{"formula": "reaction Ru(dmpd)2* → Ru(CH3C(CH)CHC(CH2)CH3)(dmpd)* + H* on Ru(0001) precovered with 7.5 O per nm²", "case": "1.59 nm² cell, dmpd: 2,4-dimethylpentadienyl", "xc": "RPBE//rev-vdW-DF2", "remark": "the reactant is unbound in this method, so this means little", "energy barrier for the surface reaction from the adsorbed initial state [eV]": 1.22}
{"formula": "the reaction AlHF* → AlF* + H* on Al/Ru-terminated RuAl(110)", "xc": "optB88-vdW//rev-vdW-DF2", "remark": "the same calculation in rev-vdW-DF2 missed its lab check; the top lies below the separated reactants or products", "energy barrier for the surface reaction from the adsorbed initial state [eV]": 0.04}